{"formula": "Pb2S3Sn2Te (100)", "sg": "P-1", "case": "film thickness 13.8 Å", "xc": "r2SCAN", "extent of the slab's atomic coordinates along the surface normal [Å]": 14.08, "shortest interatomic contact [Å]": 2.678}
{"formula": "Fe3Ni3Pt (100)", "sg": "I4mm", "case": "film thickness 5.1 Å", "xc": "r2SCAN", "remark": "doubtful: the cells may differ in a second way, such as a distortion that only some of them made, so their differences needn't come from the stated change", "extent of the slab's atomic coordinates along the surface normal [Å]": 5.271}
{"formula": "ClHLi2 (11-20)", "sg": "R-3m", "case": "film thickness 8.3 Å", "xc": "r2SCAN", "extent of the slab's atomic coordinates along the surface normal [Å]": 7.263, "shortest interatomic contact [Å]": 1.934}
{"formula": "H2SSeY2 (11-20)", "sg": "P-3m1", "case": "film thickness 3.8 Å", "xc": "HSE06", "extent of the slab's atomic coordinates along the surface normal [Å]": 2.507, "shortest interatomic contact [Å]": 2.124}